## monoclinic KVS2 (C2/c)
r²SCAN+rVV10 results
electric field gradient V_zz at K: 0.90 ×10²¹ V/m²
electric field gradient asymmetry η at the potassium nucleus: 0.10
magnitude of the K quadrupole coupling constant: 1.31 MHz
highest zero-field quadrupole resonance frequency of the K nuclei: 0.658 MHz

## orthorhombic ordered Sr0.75Ca0.25 (Imm2)
r2SCAN results
Sr–Ca nearest-neighbor distance: 4.15 Å
shortest Sr–Sr bond length: 4.19 Å

## tetragonal TiRh4Zn3 (P4/mmm)
r2SCAN results
per-atom electron population of the occupied Ti(3d) states: 2.7
centre of gravity of the occupied Ti 3d states with respect to the Fermi energy: -2.56 eV
per-atom electron population of the occupied Rh(4d) states: 8.6
centre of gravity of the occupied Rh 4d states with respect to the Fermi energy: -2.34 eV
per-atom electron population of the occupied Zn(3d) states: 10
centre of gravity of the occupied Zn 3d states with respect to the Fermi energy: -6.84 eV

## Os2NBr8 (C2/m)
r²SCAN+rVV10 results
Os–N nearest-neighbor distance: 1.75 Å
Os–Br nearest-neighbor distance: 2.43 Å